Calculated properties

[PBEsol] grain boundary diffusion of S along the Σ5 (310)[001] symmetric tilt grain boundary in fcc Ag (remark: the same calculation in r2SCAN missed its lab check): relative energy of substitutional S, referenced to the most stable S state there = 0.00 eV, energy difference between the substitutional S–vacancy pair on Ag sites and the most stable state of S there = 0.52 eV, energy of interstitial or interstitialcy S above the most favourable S configuration there = 0.11 eV
[PBEsol] S diffusion in bulk Cu (remark: the same calculation in r2SCAN missed its lab check): relative energy of substitutional S, referenced to the most stable S state there = 0.00 eV, energy difference between the substitutional S–vacancy pair on Cu sites and the most stable state of S there = 0.87 eV